formula, space group, case, functional, remark, result
TiCa5N4F2, "Amm2, #38", -, r2SCAN, -, "maximum thickness-shear electromechanical coupling coefficient k² 35.8 %; largest effective transverse piezoelectric coefficient of a clamped film 1.78 C m⁻²; (e31,f²/ε)_max 24.5 GPa"
Pt2Li5H9, "I4/mcm, #140", -, r2SCAN, -, cell volume per atom 9 Å³/atom
Ba2La2O5, Pnma, electrons, HSE06 with spin–orbit coupling, -, "S (300 K, doping 1e+18 cm⁻³) -406 uV/K; S (300 K, doping 1e+19 cm⁻³) -215 uV/K; S (300 K, doping 1e+20 cm⁻³) -70 uV/K"
ThAs (thorium monoarsenide), "Fm-3m, #225", -, PBEsol with spin–orbit coupling, -, electron-phonon coupling strength 0.31; relative contribution of the three lowest phonon branches to λ 70 %; superconducting transition temperature 0.00 K; anisotropic superconducting transition temperature 0.00 K; Sommerfeld constant γ including the electron-phonon factor (1 + λ) 4.4 mJ/(K² mol of formula units); electronic density of states N(EF) for both spin directions 0.71 per eV per atom
LaCaNS, "R3m, #160", electron transport, r²SCAN with spin–orbit coupling, -, "S (300 K, doping 1e+18 cm⁻³) -563 uV/K; S (300 K, doping 1e+19 cm⁻³) -366 uV/K; S (300 K, doping 1e+20 cm⁻³) -179 uV/K; S (300 K, doping 1e+21 cm⁻³) -51 uV/K"
Re2ZnSr4O12, "R-3m, #166", -, r2SCAN, has imaginary modes, lowest phonon frequency ω_min (imaginary shown as negative) -107 1/cm; ω_max 868 1/cm
BiSe2, C2/m, -, r²SCAN+rVV10, -, average Bi vibrational frequency ωav 75 1/cm; average Se vibrational frequency ωav 130 1/cm
Sr2InRuO6, P21/c, at 600 K, r2SCAN, -, median mean free path Λ of thermal energy carriers 9.4 nm; median group velocity of heat-carrying phonons 3.0 km s⁻¹; median τ of heat-carrying phonons 3.1 ps
Si2TeSe3, Cm, -, r²SCAN+rVV10, -, ω_max 497 1/cm; first moment of the normalized phonon density of states 204 1/cm; first-moment Debye temperature 391 K; largest gap in the vibrational density of states (VDOS) 95 1/cm; zero-point energy 37.9 meV per atom; specific heat at constant volume at 298 K 0.318 kJ/(kg K)
SnAg2SiTe4, "Fmm2, #42", -, r²SCAN+rVV10, -, vibrational Helmholtz free energy at 50 K 20 meV per atom; vibrational Helmholtz free energy at 100 K 11 meV per atom; vibrational Helmholtz free energy at 200 K -21 meV per atom; vibrational Helmholtz free energy at 298 K -64 meV per atom; vibrational Helmholtz free energy at 600 K -240 meV per atom; vibrational Helmholtz free energy at 1000 K -534 meV per atom
Pt2NiZnO6, "Cmmm, #65", 600 K, r²SCAN+U, -, intragranular κ_lat along the a axis (grain size 100 nm) 5.7 W/m·K; lattice thermal conductivity κL of an individual 100 nm crystallite along the b axis 4.9 W/m·K; κL ∥ c (within one 100 nm grain) 9.5 W/m·K
CoCu2Sr2O2S2, "I4/mmm, #139", -, r2SCAN, -, root-mean-square displacement of oxygen along the c axis at 298 K 0.115 angstrom; O RMS displacement ⊥ c at 298 K 0.078 angstrom; root-mean-square displacement of sulfur along the c axis at 298 K 0.102 angstrom; S RMS displacement ⊥ c at 298 K 0.091 angstrom